Calculated properties

Compound  Symmetry  System  Theory  Remark  Result
wurtzite InN  -  Ga substituting for In, neutral  GGA-PBEsol  the host's gap nearly or wholly closes in this functional  minimum principal value of the onsite force-constant tensor Φii of the gallium atom 13.7 eV/Å²; intermediate principal on-site spring constant k_mid of gallium 14.0 eV/Å²; maximum principal value of the onsite force-constant tensor Φii of the gallium atom 14.0 eV/Å²
zinc-blende GaSb  F4̄3m  -  HSE06 hybrid DFT  -  isotropic on-site force constant of Ga 8.3 eV/Å²